DFT results

According to HSE06, B on Al's site next to Li on Al's site in wurtzite AlN [P63mc] (charge -1, spin 1/2, about C1 symmetry, nucleus: N with 1 B at 1.67 Å and 3 Al at 1.93 to 1.94 Å, 2.5 Å from the atom with the most spin) has a ¹⁴N A-tensor eigenvalue of smallest magnitude of 10.2 MHz, an intermediate-magnitude principal value of the ¹⁴N hyperfine tensor of 10.2 MHz, a largest-magnitude principal value of the ¹⁴N hyperfine tensor of 24.5 MHz and a core-polarization contribution to the ¹⁴N isotropic hyperfine coupling constant of -4.47 MHz.